Simulation summary

Crystal  Space group  System  Theory  Remark  Surface energy γ [J m-2]
AlHf₆N₄(0001) slab  No. 194  -  DFT-r2SCAN  -  2.32
KNbB2O6  Pmn21  (010) surface  DFT-r2SCAN  -  0.37
BeGeN2  Pna21  (110) surface  DFT-r2SCAN  -  2.10
ThSi2-type BaGe₂(112) slab  No. 141  -  DFT-r2SCAN  -  0.47
Ir₈LiNb(100) slab  No. 8  -  DFT-r2SCAN  -  2.50
B₂CoFe₅(201) slab  No. 31  -  DFT-r2SCAN  -  2.65
(C2H6)(CH4)(HCl)2(PBrF2)  P1  (012) surface  r²SCAN+rVV10  perhaps lowered by a distortion  0.08
BaCaN4  C2/m  (010) surface  DFT (LDA)  -  0.68